Computed values

LDA run on C8H4N2S2 [P2_1/c], at 2 GPa finished: harmonic mean of the directional hole effective masses = 2.076 m_0
PBEsol run on CdSc2SnO6 [R3], on the lattice of MgSc2SnO6 finished: harmonic mean of the directional hole effective masses = 1.556 m_0, arithmetic mean of the Voigt and Reuss shear moduli = 65.01 GPa, polycrystalline Young's modulus (Hill) = 177.6 GPa, elastic stiffness coefficient c11 = 339.5 GPa, elastic stiffness coefficient c12 = 215.8 GPa
rVV10 run on C4I4S3 [P-1] finished: harmonic mean of the directional hole effective masses = 1.529 m_0
r²SCAN+D3(BJ) run on C9H5N [P-1], at 1.5 GPa finished: harmonic mean of the directional hole effective masses = 3.216 m_0